Calculated properties

BaCdAsF (P4/nmm)
functional: r2SCAN+rVV10
effective hole mass mh* along the direction of largest mass: 45.83 m0
separation ΔE between the top valence band and the next lower band at the hole band edge: 0.00 eV
minimum energy spacing between the highest and second-highest valence bands near the band edge: 0.00 eV
energy separation between the VBM and the opposite-spin valence band edge: 0.00 eV